Calculated properties

Within PBE, ScVO3 (Pnma) is found to have a ΔH_f of -2.84 eV per atom.
C1 I3 La3 O2 (P-1, No. 2) was studied in r2SCAN, where its ΔH_f equals -2.39 eV per atom.
Within r2SCAN, Fe1 K3 O4 (Pnma, No. 62) is found to have a ΔH_f of -1.61 eV per atom.
Ba3Mo2O5N2 (Imm2) was studied in r2SCAN, where its ΔH_f equals -2.18 eV per atom.